DFT results

We ran PBEsol ΔSCF on r²SCAN+rVV10 geometries on a C atom (in C12H30HfN3; bonded to 2 H, N, C and Hf) of the adsorbed product of the step O-H* + Hf(NEt2)4 → O-Hf(NEt2)3* + HNEt2 on hydroxylated monoclinic HfO2(-111), with 2.3 terminal OH and 2.3 bridging OH per nm² (coverage 0.76 per nm²) (remark: not checked against measurements; the product may have lower forms) and found that its core-level C 1s binding-energy shift (relative to C bonded to 2 H, N and C in gaseous Hf(NEt2)4, a mean over 8 such atoms) is -0.03 eV.
We ran r²SCAN ΔSCF on r²SCAN+rVV10 geometries on a C atom (in a molecule with no bond to the surface; bonded to 3 H and C; one of 3 alike) of intact adsorbed tBuNH2 on α-cristobalite SiO2(101) with 4.9 single silanols per nm² (coverage 0.61 per nm²) (remark: not checked against measurements) and found that its core-level C 1s binding-energy shift (relative to C bonded to 3 H and C in gaseous tBuNH2) is 0.06 eV, its initial-state part of the C 1s shift (relative to C bonded to 3 H and C in gaseous tBuNH2) is 0.63 eV and its final-state (screening) part of the C 1s shift (relative to C bonded to 3 H and C in gaseous tBuNH2) is -0.57 eV.